Simulation summary

rev-vdW-DF2 on r²SCAN+rVV10 geometries predicts that single titanium adatom on suspended monolayer TiS2 (1T polytype) without defects (remark: not checked against measurements) has a penetration barrier through the sheet from the landing site of 1.69 eV.

HSE06+rVV10 on r²SCAN+rVV10 geometries gives a single In adatom on free-standing monolayer h-BN containing a B monovacancy with its 3 edge atoms substituted by O (remark: not checked against measurements) a penetration barrier through the sheet from the landing site of 4.99 eV.

r²SCAN+rVV10 predicts that Li single atom + V_Se(top) in free-standing 1T-PtSe2 monolayer (remark: not checked against measurements) has a through-sheet diffusion barrier from above, starting at the landing site of 1.18 eV and an Ea for penetration of the sheet from below, from the landing site of 1.04 eV.

rev-vdW-DF2 on r²SCAN+rVV10 geometries gives isolated Ag atom on substrate-free single-layer h-BN with a 21.8° misorientation tilt boundary of pentagons and heptagons having homonuclear N-N bonds (remark: not checked against measurements) a through-sheet diffusion barrier from above, starting at the landing site of 4.85 eV and an Ea for penetration of the sheet from below, from the landing site of 4.82 eV.